gas-phase reaction BiH → Bi + H
functional: PBE0-D3(BJ)
remark: not checked against measurements; spin-orbit coupling is treated only roughly
bond dissociation enthalpy at 298 K: 206.9 kJ mol⁻¹
reaction entropy ΔS$_{r}$ (298 K, 1 bar): 87 J/(mol K)

gas-phase reaction BH2(OEt) → BH2 + OEt
functional: ωB97M-V//PBE0-D3(BJ)
remark: not checked against measurements
bond dissociation enthalpy at 298 K: 587.4 kJ mol⁻¹
Gibbs free energy of reaction at 298 K and 1 bar: 537 kJ mol⁻¹
Gibbs free energy of reaction at 500 K and 1 bar: 501 kJ mol⁻¹
Gibbs free energy of reaction at 700 K and 1 bar: 465 kJ mol⁻¹

gas-phase reaction TiPh(OMe)3 → Ti(OMe)3 + Ph
functional: CCSD(T)//PBE0-D3(BJ)
remark: not checked against measurements
bond dissociation enthalpy at 298 K: 290.5 kJ mol⁻¹

gas-phase reaction GaH3(thf) → GaH3 + THF, thf: tetrahydrofuran
functional: ωB97M(2)//PBE0-D3(BJ)
remark: this method missed its lab check
bond dissociation enthalpy at 298 K: 71.9 kJ mol⁻¹

gas-phase reaction RhCl(CO)2 → Rh(CO)2 + Cl
functional: CCSD(T)//PBE0-D3(BJ)
remark: not checked against measurements
bond dissociation enthalpy at 298 K: 363.0 kJ mol⁻¹

gas-phase reaction Ge(iBu)Cl3 → GeCl3 + iBu
functional: CCSD(T)//PBE0-D3(BJ)
bond dissociation enthalpy at 298 K: 333.0 kJ mol⁻¹

gas-phase reaction BH3(NH3) → BH3 + NH3
functional: CCSD(T)//PBE0-D3(BJ)
bond dissociation enthalpy at 298 K: 113.7 kJ mol⁻¹

gas-phase reaction SeH(CF3) → SeH + CF3
functional: CCSD(T)//PBE0-D3(BJ)
bond dissociation enthalpy at 298 K: 267.6 kJ mol⁻¹

gas-phase reaction SiF2Cl2 → SiFCl2 + F
functional: ωB97M(2)//PBE0-D3(BJ)
bond dissociation enthalpy at 298 K: 655.3 kJ mol⁻¹

the gas-phase reaction MnCp(C2Me2)(CO)2 → MnCp(C2Me2)(CO) + CO, C2Me2: 2-butyne
functional: r2SCAN-D4//PBE0-D3(BJ)
remark: this method missed its lab check; a ground state's spin is unsure
bond dissociation enthalpy at 298 K: 158.6 kJ mol⁻¹

gas-phase reaction PMe2I → PMe2 + I
functional: r2SCAN-D4//PBE0-D3(BJ)
bond dissociation enthalpy at 298 K: 219.4 kJ mol⁻¹

the gas-phase reaction TeMe(OSiMe3) → TeMe + OSiMe3
functional: ωB97M-V//PBE0-D3(BJ)
remark: not checked against measurements; spin-orbit coupling is treated only roughly
bond dissociation enthalpy at 298 K: 267.1 kJ mol⁻¹
Gibbs free energy of reaction at 298 K and 1 bar: 218 kJ mol⁻¹
Gibbs free energy of reaction at 500 K and 1 bar: 182 kJ mol⁻¹
Gibbs free energy of reaction at 700 K and 1 bar: 147 kJ mol⁻¹